Simulation summary

At the rev-vdW-DF2 level, CH3CH(CH3)NCHCH3(ads) on Al-terminated CuAl2(001), θ phase shows a shortest C-Al distance (adsorbate C, surface Al) of 2.04 Å, a shortest N-Al distance (adsorbate N, surface Al) of 1.99 Å, a longest carbon-carbon bond length in the adsorbate of 1.53 Å and a C–N bond distance in the adsorbate of 1.51 Å.